First-principles data

interstitial H at the Σ3 (112)[1-10] symmetric tilt grain boundary in fluorite CoSi2 (lowest-energy interstitial site, one solute atom per 1.04 nm²) was studied in r2SCAN (remark: not checked against measurements), where its E_segr vs interstitial solute in bulk CoSi₂ (<0 = bound) equals -0.46 eV.

interstitial B at the coincidence interface of Si-terminated CoSi2(111) with Ru(0001) (most stable interstitial site, one solute atom per 0.86 nm², matched at 7:13 surface cells, rotated by 5.2°, Ru strained by 2% and 2%) was studied in r2SCAN (remark: not checked against measurements; an idealized interface, with no sites tried inside the Ru), where its E_segr vs interstitial solute in bulk CoSi₂ (<0 = bound) equals -2.73 eV.